Formula & Space group & Case & Functional & Result \\
\hline
Nb2Fe3Zn & P63/mmc & - & r²SCAN+rVV10 & shear modulus G 79 GPa; Young's modulus (Y) 206 GPa \\
Ti4Mn2C & Fd-3m & - & DFT (r2SCAN) & average volume per atom 14.0 A^3/atom \\
ScGeO$_{2}$(BO$_{3}$) & P-1 & - & DFT (r2SCAN) & theoretical density 3.74 g/cc; energy relative to competing phases 78 meV/atom; cohesive energy per atom 6.19 eV per atom \\
Hf$_{3}$Fe$_{2}$CuSn$_{3}$ & P-62m & - & DFT (r2SCAN) & maximum atomic magnetic moment μ$_{max}$ 2.32 μB; J$_{s}$ 0.00 T; absolute value of the spin polarization at E$_{F}$ 0.00 %; energy of the lowest non-ferromagnetic order relative to the ferromagnetic state -199 meV per magnetic atom \\
Zr$_{6}$Co$_{2}$C$_{5}$N & Pmmm & - & DFT-PBEsol & E$_{form}$ -0.90 eV per atom \\
Tl2YCuSe3 & P63/mmc & - & r²SCAN+rVV10 & total magnetic moment per atom 0.00 μ_B/atom \\
ScFeAsTe & P3m1 & - & DFT (r2SCAN) & shear modulus G 24 GPa; Young's modulus (Y) 65 GPa \\
Ba$_{3}$NiO$_{5}$ & I4/mcm & - & DFT (r2SCAN) & bulk elastic modulus 78 GPa \\
HfTa$_{2}$W$_{4}$ & I4/mmm & - & DFT (r2SCAN) & total magnetic moment per atom 0.00 μ_B/atom \\
Mg$_{2}$HfAs & P-3m1 & - & r²SCAN+rVV10 & total magnetic moment per atom 0.00 μ_B/atom \\
MgMn3Te6 & P-31c & (0001) surface & DFT (r2SCAN) & workfunction 4.58 eV \\
VWSi$_{2}$ & P4/nmm & - & DFT (r2SCAN) & total magnetic moment per atom 0.00 μ_B/atom \\
ZnGeC & P-3 & - & DFT (r2SCAN) & average volume per atom 16.4 A^3/atom \\
Y$_{2}$Sc$_{3}$Ni$_{3}$ & Pccn & - & DFT (r2SCAN) & theoretical density 5.06 g/cc; energy relative to competing phases 53 meV/atom; cohesive energy per atom 4.58 eV per atom; electronic density of states at the Fermi level N(E$_{F}$) 0.76 per eV per atom \\
HgFeO$_{3}$ & R-3c & - & DFT (r2SCAN) & E$_{form}$ -0.90 eV per atom \\
Mn$_{23}$Be$_{6}$ & R3m & - & DFT (r2SCAN) & theoretical density 5.95 g/cc; energy relative to competing phases 72 meV/atom; cohesive energy per atom 3.35 eV per atom; electronic density of states at the Fermi level N(E$_{F}$) 0.38 per eV per atom \\